{"compound": "GaAlN2", "space_group": "P3m1", "system": "P3m1 order with 12% unlike pairs", "method": "LDA", "remark": "doubtful: it includes the strain energy of another functional's geometry", "energy relative to the P3m1 order with 25% unlike pairs [meV/atom]": -0.760}
{"compound": "TaSiC2", "space_group": "P63mc", "system": "P3m1 order with 50% unlike pairs", "method": "PET-OMAD-S (machine-learned potential)", "energy relative to the P3m1 order with 25% unlike pairs [meV/atom]": 67.67}